First-principles data

Compound  Symmetry  Case  Theory  Atoms-in-molecules (AIM) charge of one gallium atom 3.0 Å from the defect's center [e]  Average net Bader charge of 2 oxygen atoms at a distance of 3.0 Å from the defect centre [e]  Average net Bader charge of 2 oxygen atoms at a distance of 3.1 Å from the defect centre [e]  Ga QTAIM charge (single atom, 3.1 Å from the defect centre, lower-valued of 2 site types there) [e]  q_Bader(Ga) for one atom 3.1 Å from the defect center (higher of 2 distinct values at this distance) [e]  Atoms-in-molecules (AIM) charge of one oxygen atom 3.2 Å from the defect's center [e]
beta-Ga₂O₃  C2/m, no. 12  selenium replacing oxygen, +2 charge state, on the oxygen site with 3 gallium neighbors between 1.84 and 1.94 Å  r²SCAN  1.90  -1.29  -1.29  1.91  2.00  -1.27